{"compound": "hydroxylated wz-ZnO(0001) (5.6 μ-OH nm⁻²)", "system": "surface Zn atom (bonded to 4 O; 1.2 Å below the adsorbate-free surface's top heavy atom; one of 2 alike) beside the adsorbed product of the step O-H* + ZnEt2 → O-ZnEt* + C2H6, adsorbed at a surface density of 0.92 × 10¹⁴ per cm²", "method": "r²SCAN ΔSCF on r²SCAN+rVV10 geometries", "remark": "its lab check passed, but had no case like this; the slab has an unscreened polarization field; the product may have lower forms", "final-state relaxation term in BE(Zn 2p3/2) − BE(substrate Zn 2p3/2) [eV]": 0.12}